Simulation summary

surface reaction Al(CH3)3* → Al(CH3)2* + CH3* on the (110) facet of Mo precovered with 2.3 acac nm⁻², 1.75 nm² cell, acac: acetylacetonate by rev-vdW-DF2 (remark: the layer has a lower arrangement that the search missed) → stretched Al-C bond length in the TS geometry (bond breaking) 2.60 Å, TS imaginary mode frequency with a frozen slab (absolute value) 45 cm⁻¹, net Bader charge of the adsorbate at the transition state -0.24 e, zero-point vibrational energy correction to the forward reaction barrier -0.02 eV
initially bare Si0.5Ge0.5(100), with buckled dimers (p(2×2)), after adsorbing 6.5 H per nm², removal of one surface atom as GeH(g), 1.23 nm² cell by HSE06//r2SCAN+rVV10 (remark: not checked against measurements; an upper bound; one random arrangement of the alloy) → ΔE_removal at the most favorable site found, with any ligands drawn from the surface 5.79 eV
amorphous phase of In-Ga-Zn-O with 3:2:1 cation stoichiometry, O atom (bonded to 2 Ga and 1 Zn; to 1 In, 2 Ga and 1 Zn without the defect; 2.57 Å from the defect) at interstitial H (charge -1; as a hydroxyl; nearest metals Zn at 2.4 Å, Ga at 2.4 Å, Ga at 2.5 Å, Ga at 2.7 Å and In at 2.9 Å) by DFT-r2SCAN (remark: not checked against measurements; a learned potential made the glass; metals trap two of the electrons, and in HSE06 such forms are almost never as stable as charge +1; includes a lasting rearrangement of the glass; without the cell's charged background, about 0.2 eV higher per unit of positive charge; with the core hole its sign may differ) → initial-state contribution to the O 1s binding energy shift from the average over O atoms in the defect-free film -0.24 eV, defect-induced initial-state shift in the O 1s binding energy of the same atom -0.31 eV
RuSi in #221, under a constant hydrostatic pressure of 8 GPa, in tension along [100], other stresses relaxed, stress and strain counted from the hydrostatic state by DFT-r2SCAN (remark: past the first instability in r2SCAN) → ρv² of the slowest elastic wave at 10% elongation 25.5 GPa
AlI3 adsorbed on an Al/Ni-terminated NiAl(110) slab already carrying 3.0 Me-amd per nm², 1.64 nm² cell, Me-amd: N,N'-dimethylacetamidinate by r2SCAN+rVV10//rev-vdW-DF2 (remark: the same calculation in rev-vdW-DF2 missed its lab check on clean surfaces; a pose with a barely broken bond is lower; an adsorbed state may be short-lived; it may split as it lands; the clean surface's cell may differ in width; it binds differently on the clean surface) → ΔE_ads relative to the clean surface (positive = weaker adsorption) 1.62 eV
non-crystalline Si3N4 with 4.3 F and 4.3 NH terminations per nm², C atom (bonded to 3 H and N; one of 2 alike) of intact adsorbed HNMe2, coverage 0.86 per nm² by r2SCAN+rVV10 (remark: one small patch, and a learned potential made the glass; the surface is metastable, as it has a lower form) → carbon–hydrogen bond length 1.09 Å, carbon–nitrogen bond length 1.48 Å, height relative to the topmost heavy atom of the surface before adsorption 1.3 Å
free-standing Hf0.5Zr0.5O2 slab (parent phase: polar orthorhombic Pca21, orientation: (110), cation layers: 8), polar axis c, Hf and Zr in alternate planes, with 1 × (O added as a peroxide) on each face per 37 Å² cell by r2SCAN+rVV10 (remark: not checked against measurements) → layer-averaged cation Bader charge (cation layer 1 from the surface, mean of top and bottom) 2.62 e, layer-averaged cation Bader charge (cation layer 2 from the surface, mean of top and bottom) 2.66 e, layer-averaged cation Bader charge (cation layer 3 from the surface, mean of top and bottom) 2.68 e, layer-averaged cation Bader charge (cation layer 4 from the surface, mean of top and bottom) 2.67 e
Ag interstitial in a-Si2N2O, mean over cells' lowest sites by r2SCAN+rVV10 on r2SCAN geometries (remark: not checked against measurements; a learned potential made the glass; the guest binds to a flaw of the glass in some cells; a charge between them is left out, as it didn't stay on the guest) → transition level ε(+/-) measured from the VBM 2.08 eV
amorphous In-Ga-Zn oxide (In:Ga:Zn = 2:1:3), O atom (bonded to 1 In, 1 Ga and 2 Zn; to 1 In and 2 Zn without the defect; 3.51 Å from the defect) at an O vacancy holding two H (charge +2; as one H on metal and a hydroxyl; the missing O was bonded to 1 Ga and 3 Zn; nearest metals Zn at 1.9 Å, Zn at 2.0 Å, Zn at 2.3 Å, Ga at 3.1 Å and Zn at 3.4 Å) by DFT-r2SCAN (remark: such values missed their lab check; a learned potential made the glass) → ¹⁷O C_Q -2.08 MHz, asymmetry parameter of the nuclear quadrupole interaction 0.63
the aqueous equilibrium [As(C2O4)(OH)4]⁻ ⇌ [AsO2(C2O4)(OH)]²⁻ + H2O + H⁺, ligand, in any protonation state: oxalate by ωB97M-V/SMD//B3LYP-D4 with 12 explicit outer waters plus a DLPNO-CCSD(T) correction found without them (remark: the same calculation in ωB97M-V/SMD missed its lab check; the method's mean absolute error on like measurements is 1.9 log units) → acid ionization constant (pK_a) at 25 °C 1.9
adsorbate-free CoSi2(111) cut to expose an intact Si-Co-Si sandwich layer, I atom (in HfI3; bonded to Hf) of reacted HfI4 (split into HfI3 (on Co and Si) and I (on Co and Si)), coverage 0.91 per nm² by r2SCAN on r2SCAN+rVV10 geometries (remark: other products may be lower) → net Bader charge of the iodine atom in the ground state -0.49 e, I Bader charge (core-hole state, incl. hole charge) 0.04 e, core-hole-induced increase in the adsorbate's Bader electron count (overestimates CT) 0.72
a Ge vacancy near the interface of HfO2/SiO2 on Si0.75Ge0.25(001) strained to Si, 3.1 Å into the Si0.75Ge0.25 from interface 4, the lower (001) face of Si0.75Ge0.25 against SiO2, at a site bonded to 2 Ge + 2 Si by TASK (remark: one site in one model; one charge is only metastable; not converged with the cell's size; the same calculation in HSE06 missed its lab check) → E_t − E_v (+2/+1), Si0.75Ge0.25 -0.48 eV, E_t − E_v (+1/0), Si0.75Ge0.25 -0.17 eV
Na substituting for W in amorphous Ru46W28N26, mean over sites by PBEsol on r2SCAN geometries (remark: not checked against measurements; a learned potential made the glass; only 1 site gave a value; sites were chosen for an easy hop of the host's atom) → dopant–vacancy pair binding energy, adjacent W vacancy, positive if attractive -0.82 eV, activation barrier for a jump into an adjacent vacant W site 0.14 eV, vacancy-hop activation energy relative to W self-diffusion (migration barrier difference minus binding energy) -0.60 eV
diffusive transport of copper along the Σ3[1-10](111) symmetric tilt GB in rhodium (fcc) by DFT-PBEsol (remark: the same calculation in r2SCAN missed its lab check) → sum of migration energy along [1-10] and any defect formation energy 3.45 eV, sum of migration energy along [11-2] and any defect formation energy 3.45 eV, activation energy in the easiest direction minus the bulk value -0.33 eV, activation energy of the triple product sδD_gb minus that of bulk diffusion (easiest direction) -0.44 eV
a Si dangling bond (backed by three O) near the interface of SiO2 on Si(001), 3.1 Å into the amorphous SiO2 from interface 1, total charge 0, reaction: Si• + H2O → Si-OH + H by LC-ωPBE (remark: one path at one site in one model; the bonds that change differ from those named; the released atom ends up bonded, not free; not checked against measurements) → E_TS relative to neutral DB + H2O(g) 0.35 eV, FS energy referenced to the separated reactants, neutral dangling bond and gas-phase H2O -1.47 eV
HfC in #225, Sn on the C site by RPBE on r2SCAN geometries (remark: not checked against measurements) → heat of solution of tin (references: bulk Sn, diamond-phase carbon) 6.65 eV
ZnO (P63mc) with Br on 1.39% of the O sites (5.9×10²⁰ cm⁻³), periodic array of neutral dopants, at the undoped r2SCAN lattice, no spin-orbit coupling by DFT-r2SCAN (remark: not checked against measurements) → E_F − E_C (undoped host with the same number of electrons in jellium) 0.872 eV
transition state in the aqueous cleavage of the Sn-O bond of SnF3-OSi(OH)3 (a cluster model of a silicate of Sn) by acid hydrolysis with H3O⁺, 3 further explicit waters, etchant at 1 mol/L, hydrolysis; at this point: Sn-O breaks by ωB97M-V/SMD//B3LYP-D4 → Wiberg bond index (WBI) for the Sn-O bond to the departing group 0.13, IAO net charge q(Sn) of the central atom 2.11 e, IAO charge on the leaving O -0.88 e
single Sb adatom on clean NiSi(010) (Pnma setting with b as the shortest axis) by transition-state theory on rev-vdW-DF2 with r2SCAN+rVV10's prefactor (remark: the same calculation in r2SCAN+rVV10 missed its lab check on barriers; probably depends on the cell's size; the thin slab distorts; the surface is metastable, as it has a lower form) → jump rate per path in the next-easiest direction after the easiest at 25 °C 43 s⁻¹, jump rate per path in the next-easiest direction after the easiest at 100 °C 6300 s⁻¹, jump rate per path in the next-easiest direction after the easiest at 250 °C 1.9e+06 s⁻¹, jump rate per path in the next-easiest direction after the easiest at 400 °C 4.4e+07 s⁻¹
diamond cubic Si in #227, defect pair of a Bi substitutional and a N substitutional, in its lowest form at each charge by DFT-r2SCAN → defect relaxation volume for q = 0 -8.2 Å^3, biaxial strain coefficient of the formation energy, (001) plane, tensile strain positive, charge state q = 0 63 meV/%, strain derivative of the defect formation energy for uniaxial stress along [110] (tensile strain positive), charge state 0, minimum over defect orientations -44 meV/%, strain sensitivity of the defect formation energy under [110] uniaxial tensile stress, signed maximum over orientations (q = 0) 103 meV/%
tetragonal SrTiO3(001) (SrO termination), clean at the outset, after O→Cl exchange of 5.0 O per nm² with 2 Cl per O removed, 1.21 nm² cell by r2SCAN+rVV10 (remark: a rebuilt layer, which a real surface needn't reach) → valence-band maximum (VBM) of the upper half-slab on the absolute vacuum scale -6.76 eV, LUMO level of the upper half of the slab relative to vacuum -4.58 eV
Si–C bond cleavage in the SiC or SiCO cluster model SiF3-C(SiH3)3 by HF2⁻ in aqueous solution, 3 further explicit waters, etchant at 1 mol/L, associative path by PBE0-D3(BJ)/SMD//B3LYP-D4 (remark: this method missed its lab check; the change with temperature is unreliable; rough, as its top isn't a saddle) → log10 of the pseudo-first-order Eyring rate constant per bond in s⁻¹ at 80 °C and 1 mol/L etchant -1.4
Hf in P63/mmc, Li migration by the vacancy mechanism, on Hf's site, paired with a vacancy of Hf by DFT-r2SCAN → local magnetic moment on Li in the transition state 0.01 Bohr magnetons, saddle-point relaxation volume -14.3 Å^3, shortest Li-Hf interatomic distance at the saddle point 2.91 Å
reaction H2* → 2 H* on Si-terminated MnP-type RhSi(011) (axes b < a < c) precovered with 15.2 H per nm², 1.58 nm² cell by r2SCAN+rVV10//rev-vdW-DF2 (remark: the same calculation in rev-vdW-DF2 missed its lab check on clean surfaces' barriers; any barrier to entering the layer is left out) → transition-state energy relative to the gas-phase reactant 0.17 eV
AlTiN2 in #141, diffusion of the Os_N-v_N complex, an ordered alloy by RPBE on r2SCAN geometries (remark: not checked against measurements) → impurity–vacancy binding energy (positive if attractive) 1.22 eV
dimerized Ge(100)-(2×1) slab with one Ge–SH and one Ge–H bond per dimer (all Ge–SH on the same side of the row), band of the Ge-S stretch of SH bonded to Ge (2 modes per cell) at the reacting site before the step S-H* + MoO2Cl2 → S-MoO2Cl* + HCl, 1.3 nm² cell by r2SCAN+rVV10 → harmonic band position averaged over modes with intensities as weights 381 cm⁻¹, harmonic band position after H → D exchange 375 cm⁻¹
a-InGaO (In:Ga = 1:1), Ga atom (bonded to 4 O; to 5 O without the defect; 2.29 Å from the defect) at an O vacancy (charge +2; the missing O was bonded to 1 In and 3 Ga; nearest metals Ga at 2.2 Å, Ga at 2.3 Å, Ga at 2.3 Å, In at 2.7 Å and Ga at 3.0 Å) by HSE06 on r2SCAN geometries (remark: such values missed their lab check; a learned potential made the glass) → NQCC C_Q for Ga-71 33.6 MHz
4H-SiC, defect pair of Cl on the C site and a missing Si atom, on the hexagonal site of Si and the quasi-cubic site of C, net spin 1 μB at charge +2 and 2 μB at charge +1 by HISS (remark: the spin is unsure; may be a broken-symmetry spin state) → configuration-coordinate difference ΔQ between the q = +2 and q = +1 equilibrium geometries 0.95 amu^½ Å, ΔR_max between charge states +2 and +1 0.13 Å
amorphous Ga-Zn oxide (Ga:Zn = 5:1), O atom (bonded to 2 Ga and 1 Zn at 1.80 to 2.03 Å), defect-free, quenched sample 7 by HSE06 on r2SCAN geometries (remark: such values missed their lab check; a learned potential made the glass) → ¹⁷O C_Q 4.09 MHz
gas-phase abstraction Ru(MeCp)2 + CH3 → Ru(cyclo[C(CH2)CHCHCHCH])(MeCp) + CH4 by ωB97X-D3(BJ) → Hirshfeld charge q(Ru) in the first product 0.30 e, C–H internuclear separation for the new bond in the second-listed product 1.10 Å, MBO(C–H) for the new bond in the second product 1.00, Hirshfeld partial charge q(C) in the second product -0.17 e
a single Ir adatom on bare α-quartz SiO2(0001), closed by siloxane bridges by transition-state theory on HSE06//r2SCAN+rVV10 with r2SCAN+rVV10's prefactor (remark: the same calculation in r2SCAN+rVV10 missed its lab check on barriers; it may desorb before it hops) → rate constant k_hop(25 °C) per path, easiest direction 0.0084 s⁻¹, rate constant k_hop(100 °C) per path, easiest direction 8.3 s⁻¹, rate constant k_hop(250 °C) per path, easiest direction 22000 s⁻¹, rate constant k_hop(400 °C) per path, easiest direction 1.7e+06 s⁻¹
Nb2N in #162, La on the Nb site, rich limits set by the pure elements or spontaneous vacancies, ignoring other compounds by DFT-r2SCAN (remark: not checked against measurements) → La impurity formation energy in the Nb-rich limit, referenced to bulk La 2.77 eV, La impurity formation energy in the N-rich limit, referenced to bulk La 1.19 eV